Simulation summary

- AgIn(100) [P2<sub>1</sub>/m], t<sub>film</sub> = 13.0 Å: HSE (remark: doubtful: it includes the strain energy of another functional's geometry) specific surface energy 0.56 J/m2
- GeSiCSn(100) [Pmm2], t<sub>film</sub> = 16.2 Å: MS1 WF 4.76 eV